Q: What does linear response in r²SCAN give for monoclinic Y4Cu2Cd3 (space group No. 10)?
A: The electron-phonon coupling constant λ is 0.52.

Task: estimate the linear response in r²SCAN result for tetragonal ScGeTe (space group No. 129).
Answer: electron-phonon coupling constant λ 0.73

Task: estimate the linear response in r²SCAN result for cubic Mo6IrGe (space group No. 200).
Answer: electron-phonon coupling constant λ 0.41

Q: What does linear response in r²SCAN give for tetragonal Nb2MoSe (space group No. 129) (spin-orbit: if heavy)?
A: The electron-phonon coupling constant λ is 0.94.

Q: What does linear response in r²SCAN give for Zr3Mo3SiC5 (space group R3m)?
A: The electron-phonon coupling constant λ is 0.66.

Q: What does linear response in r²SCAN give for ScSe (space group P63/mmc) (spin-orbit: if heavy)?
A: The electron-phonon coupling constant λ is 0.34.

Task: estimate the linear response in r²SCAN result for rhombohedral MoTc6C (space group No. 148) (spin-orbit: if heavy).
Answer: electron-phonon coupling constant λ 1.61

Q: What does linear response in r²SCAN give for rhombohedral Nb2B2C (space group No. 166)?
A: The electron-phonon coupling constant λ is 0.79.

Q: What does linear response in r²SCAN give for orthorhombic LaB (space group No. 63) (spin-orbit: if heavy)?
A: The electron-phonon coupling constant λ is 0.56.

Task: estimate the linear response in r²SCAN result for tetragonal Mo2Tc (space group No. 139).
Answer: electron-phonon coupling constant λ 1.20

Q: What does linear response in PBEsol give for rhombohedral Nb4C3O2 (space group No. 166)?
A: The electron-phonon coupling constant λ is 0.96.

Q: What does linear response in r²SCAN give for tetragonal yttrium platinum borocarbide (space group No. 139)?
A: The electron-phonon coupling constant λ is 1.30.

Q: What does linear response in r²SCAN give for monoclinic Ti5C4H (space group No. 12)?
A: The electron-phonon coupling constant λ is 0.26.

Task: estimate the linear response in r²SCAN result for Hf6MoZn5 (space group Cmmm).
Answer: electron-phonon coupling constant λ 0.35

Task: estimate the linear response in PBEsol result for tetragonal Zr6N5 (space group No. 123).
Answer: electron-phonon coupling constant λ 0.86

Task: estimate the linear response in r²SCAN result for hexagonal Zr4Mo4GeSiC6 (space group No. 187).
Answer: electron-phonon coupling constant λ 1.85

Task: estimate the linear response in r²SCAN result for trigonal Mg2AgB3 (space group No. 164) (spin-orbit: if heavy).
Answer: electron-phonon coupling constant λ 0.49

Q: What does linear response in r²SCAN give for monoclinic TiNb2 (space group No. 11) (spin-orbit: if heavy)?
A: The electron-phonon coupling constant λ is 1.22.

Task: estimate the linear response in r²SCAN result for rock salt holmium monosulfide.
Answer: electron-phonon coupling constant λ 0.73

Task: estimate the linear response in PBEsol result for tetragonal Nb4MoGaAl2 (space group No. 140).
Answer: electron-phonon coupling constant λ 0.78

Task: estimate the linear response in r²SCAN result for tetragonal strontium digermanide (space group No. 141) (spin-orbit: if heavy).
Answer: electron-phonon coupling constant λ 1.03

Q: What does linear response in PBEsol give for Li5RhN4 (space group P4/m)?
A: The electron-phonon coupling constant λ is 0.62.

Q: What does linear response in r²SCAN give for orthorhombic RuGe (space group No. 62) (spin-orbit: if heavy)?
A: The electron-phonon coupling constant λ is 0.40.

Task: estimate the linear response in r²SCAN result for monoclinic Ti4NbC3N2 (space group No. 12).
Answer: electron-phonon coupling constant λ 0.53

Q: What does linear response in r²SCAN give for tetragonal HfTa2Nb5 (space group No. 123)?
A: The electron-phonon coupling constant λ is 1.88.

Q: What does linear response in r²SCAN give for rhombohedral Sc3Zr2Mo4C9 (space group No. 166) (spin-orbit: if heavy)?
A: The electron-phonon coupling constant λ is 1.26.

Q: What does linear response in r²SCAN give for LaZn10Al (space group I41/amd)?
A: The electron-phonon coupling constant λ is 0.42.

Q: What does linear response in r²SCAN give for rhombohedral InMo2Se4 (space group No. 166) (spin-orbit: if heavy)?
A: The electron-phonon coupling constant λ is 0.85.

Q: What does linear response in r²SCAN give for rhombohedral Zr2Nb3C4O (space group No. 166)?
A: The electron-phonon coupling constant λ is 0.99.

Task: estimate the linear response in r²SCAN result for tetragonal V5MoGe2 (space group No. 115) (spin-orbit: if heavy).
Answer: electron-phonon coupling constant λ 1.05

Task: estimate the linear response in r²SCAN result for rhombohedral Ti3B2N2 (space group No. 166).
Answer: electron-phonon coupling constant λ 0.34

Task: estimate the linear response in r²SCAN result for rhombohedral Ti3Nb2CN4 (space group No. 166).
Answer: electron-phonon coupling constant λ 1.09